DFT results

Calculations on a regular Ga-O bond near the interface of amorphous Al2O3 on β-Ga2O3(-201) (1.8 Å into the β-Ga2O3 from interface 1, total charge 0, reaction: Ga-O + H2 → Ga-H + H-O) with r2SCAN+rVV10 (remark: one path at one site in one model; an end point may not be fully relaxed; the reactants have a lower arrangement; not checked against measurements) yield an ETS − EIS of 1.16 eV.